Calculations on iridium triiodide (IrI3) [#70] with rev-vdW-DF2 (remark: not checked against measurements) yield a harmonic formation enthalpy at 298 K relative to solid Ir and gaseous I2 at 1 bar of -0.401 eV per atom.

With optB88-vdW//rev-vdW-DF2, we obtain for A15 V3Al (remark: has imaginary modes) a ΔHf(298 K), harmonic approximation of -0.126 eV per atom.

With optB88-vdW//rev-vdW-DF2, we obtain for V2B3 [#63] (remark: not checked against measurements) a ΔHf(298 K), harmonic approximation of -0.768 eV per atom.

Calculations on Nb4C3 [#221] with rev-vdW-DF2 (remark: not checked against measurements; has imaginary modes) yield a ΔHf(298 K), harmonic approximation of -0.510 eV per atom.

With rev-vdW-DF2, we obtain for nickelphosphide (trinickel phosphide) (remark: not checked against measurements) a heat of formation at 298 K from solid nickel and black phosphorus, with harmonic phonons of -0.440 eV per atom.

With r²SCAN+rVV10//rev-vdW-DF2, we obtain for V4Al23 [P63/mmc] a ΔHf(298 K), harmonic approximation of -0.176 eV per atom.

With rev-vdW-DF2, we obtain for Nb5N6 [#193] (remark: not checked against measurements) a harmonic formation enthalpy at 298 K relative to solid Nb and gaseous N2 at 1 bar of -1.258 eV per atom.

Calculations on molybdenum tetraphosphide (MoP4) [#15] with RPBE//rev-vdW-DF2 (remark: not checked against measurements) yield a heat of formation at 298 K from solid molybdenum and black phosphorus, with harmonic phonons of -0.342 eV per atom.

With r²SCAN+rVV10//rev-vdW-DF2, we obtain for cubic vanadium(IV) carbide (remark: not checked against measurements) a ΔHf(298 K), harmonic approximation of -0.592 eV per atom.

Calculations on VF2 [P42/mnm] with r²SCAN+rVV10//rev-vdW-DF2 (remark: not checked against measurements; has imaginary modes; open d shells are described poorly without a U) yield a harmonic formation enthalpy at 298 K relative to solid V and gaseous F2 at 1 bar of -3.063 eV per atom.

Calculations on rock-salt zirconium(III) nitride [#225] with rev-vdW-DF2 (remark: not checked against measurements) yield a harmonic formation enthalpy at 298 K relative to solid Zr and gaseous N2 at 1 bar of -1.924 eV per atom.

Calculations on C15 HfZn2 [#227] with rev-vdW-DF2 (remark: not checked against measurements) yield a ΔHf(298 K), harmonic approximation of -0.213 eV per atom.

With RPBE//rev-vdW-DF2, we obtain for zirconium(I) chloride (ZrCl) [#166] (remark: not checked against measurements; its phonons are doubtful) a harmonic formation enthalpy at 298 K relative to solid Zr and gaseous Cl2 at 1 bar of -1.211 eV per atom.

With rev-vdW-DF2, we obtain for γ-vanadium dihydride [#225] (remark: not checked against measurements) a harmonic formation enthalpy at 298 K relative to solid V and gaseous H2 at 1 bar of -0.177 eV per atom.

Calculations on Ta2P [#58] with RPBE//rev-vdW-DF2 (remark: not checked against measurements) yield a heat of formation at 298 K from solid tantalum and black phosphorus, with harmonic phonons of -0.733 eV per atom.

Calculations on arsenopyrite-type rhodium diphosphide with r²SCAN+rVV10//rev-vdW-DF2 (remark: not checked against measurements) yield a heat of formation at 298 K from solid rhodium and black phosphorus, with harmonic phonons of -0.746 eV per atom.